DFT results

K2OsCOBr5 in Pnma / r2SCAN+rVV10 / splitting between the top valence band and the next same-spin band 0.00 eV
Cu3O2Cl2 in P-1 / r2SCAN+rVV10 / splitting between the top valence band and the next same-spin band 0.18 eV